DFT results

Crystal	Symmetry	Functional	Distance between the nearest silicon and phosphorus atoms [Å]	Distance between the nearest palladium and silicon atoms [Å]	Minimum Si–Si interatomic distance [Å]	Distance between the nearest germanium and phosphorus atoms [Å]	Distance between the nearest germanium and silicon atoms [Å]
PdGe₁₃Si₁₇P	P1, no. 1	DFT (r2SCAN)	2.29	2.32	2.34	2.35	2.38